Calculated properties

FeEu₂N₂H₂ in I4/mmm, no. 139
functional: r²SCAN
ρ: 7.90 g/cm3
energy relative to competing phases: -69 meV atom⁻¹
atomisation energy per atom: 4.14 eV/atom
DOS(EF): 0.47 per eV per atom

lithium chromate(V) in I4̄2m, no. 121, bands: r2scan
functional: r²SCAN
frontier d-electron bandwidth W: 0.37 eV
largest hopping integral in the frontier d bands: 0.066 eV
energy spread of the frontier d-orbital levels: 0.05 eV

TcMnO₃ in R3c, no. 161
functional: a study of an altermagnet's splitting in HSE06 (with r2SCAN's k-mesh correction)
remark: from a coarse k-mesh
average altermagnetic spin splitting (HSE06): 0.050 eV

perovskite LuGaO3 in Pnma
functional: DD-RSH-CAM with spin-orbit coupling
calculated energy gap: 6.8 eV

ZrTh₂O₆ in Immm, no. 71
functional: HSE06
calculated Eg^dir: 5.31 eV

Li₂Fe₂S₂O₈F₃ in P1, no. 1
functional: r2SCAN+U
average volume per atom: 11 Å^3/atom

rhodium sesquioxide in C2/m, no. 12, start: r²SCAN
functional: GW (G₀W₀@r2SCAN)
calculated energy gap: 1.8 eV
experiment: Rh2O3 (corundum, R-3c): optical gap 1.22 eV (298 K, indirect, reflectance)

hexasodium disilicate in C2, no. 5
functional: r²SCAN
average volume per atom: 15 Å^3/atom